{"compound": "CoRu2Mo(11-20) surface", "space_group": "P-6m2, hexagonal", "system": "d_slab = 4.0 Å", "method": "HSE06", "theoretical band gap [eV]": 0.00}
{"compound": "Mg5In6Al", "space_group": "Immm", "system": "(001) surface, 6.8 Å film", "method": "PBEsol", "work function [eV]": 3.98}
{"compound": "MgRb2CsBr5(100) surface", "space_group": "Immm, orthorhombic", "system": "d_slab = 10.5 Å", "method": "HSE06", "electron affinity [eV]": 1.56}
{"compound": "Cu6Pt5Pd2NiCo2", "space_group": "P1, triclinic", "method": "r²SCAN", "remark": "doubtful: the run may have ended in a false, metastable or unconverged electronic or spin state", "magnetic moment [μB per atom]": 0.36}
{"compound": "WC-type NbN", "space_group": "P-6m2", "method": "PBEsol+DMFT", "largest lasting moment of a d shell in the paramagnet [μB]": 0.038, "largest instantaneous moment of a d shell [μB]": 1.567}
{"compound": "skippenite (Bi2Se2Te)", "space_group": "R-3m, rhombohedral", "system": "molybdenum replacing bismuth, 1 of 14 replaced", "method": "r²SCAN", "net spin moment of the cell [μB]": 3, "largest spin moment on one atom [μB]": 2.458}
{"compound": "2H-tungsten telluride", "system": "ruthenium replacing tungsten, Ru doping level: 25%", "method": "r²SCAN", "remark": "doubtful: the moment doesn't fit the electron count, so bands are partly filled on this k-mesh", "net spin moment of the cell [μB]": 0.673, "largest spin moment on one atom [μB]": 0.479}
{"compound": "Al4YMg", "space_group": "Immm, orthorhombic", "method": "MS-B86bl", "theoretical band gap [eV]": 0.00}
{"compound": "Si2CGe", "space_group": "Fmm2", "system": "(110) surface, 6.5 Å film", "method": "r²SCAN", "surface energy [J/m²]": 1.25}
{"compound": "Y2OS2", "space_group": "P21/c", "method": "HSE06", "theoretical smallest direct gap [eV]": 3.687}
{"compound": "lithium niobite (LiNbO2)", "system": "manganese replacing lithium, Mn doping level: 12.5%", "method": "r²SCAN+rVV10", "net spin moment of the cell [μB]": 4.002, "largest spin moment on one atom [μB]": 4.210}
{"compound": "ReMo2WB8", "space_group": "Pm", "method": "r²SCAN", "formation energy [eV per atom]": -0.35}
{"compound": "Ti2CrTe4(110) surface", "space_group": "C2/m, monoclinic", "system": "d_slab = 3.6 Å", "method": "HSE06", "ionization energy [eV]": 5.44}
{"compound": "TaTiCN(11-20) surface", "space_group": "R3m, rhombohedral", "system": "d_slab = 7.7 Å", "method": "PBEsol", "work function [eV]": 3.69}
{"compound": "NiLa3Si3(010) surface", "space_group": "Imm2, orthorhombic", "system": "d_slab = 10.8 Å", "method": "EV93", "density of states within about 0.2 eV of the Fermi level [states/eV per atom]": 1.008}
{"compound": "Ta4CoP", "space_group": "P4/mcc", "system": "(101) surface, 5.7 Å film", "method": "r²SCAN+rVV10", "remark": "doubtful: it includes the strain energy of another functional's geometry", "surface energy [J/m²]": 3.00}